## Ge25S75 glass (at.%)
a learned potential results
density: 2.263 g/cm³
number density: 32.29 atoms/nm³
mean coordination: 2.505

## (In2O3)0.411(Ga2O3)0.14(ZnO)0.233(SnO2)0.217 glass
r2SCAN+rVV10 results
remark: a learned potential made the glass
density: 6.492 g/cm³
Young's modulus: 119 GPa
mean coordination of the cations: 5.31
mean bond length: 2.087 Å
formation energy: -1.80 eV/atom